Computed values

crystal & symmetry & system & method & remark & result \\
\hline
MgNbRuAl & F$\bar{4}$3m, cubic & neutral Al$_{Nb}$, supercell of 32 atoms & DFT (r2SCAN) & doubtful: the moment doesn't fit the electron count, so bands are partly filled on this k-mesh & total magnetic moment per cell 0.664 μ_B; largest single-site spin moment (m$_{max}$) 0.044 μ_B \\
MnRu$_{3}$ & Pmmn, orthorhombic & (100) face, 8.3 Å slab & TASK & doubtful & electronic density of states near the Fermi level (within about 0.2 eV) 0.753 states/eV per atom; spin polarisation in the vicinity of the Fermi level 11.73 %; largest single-site spin moment (m$_{max}$) 4.147 μ_B \\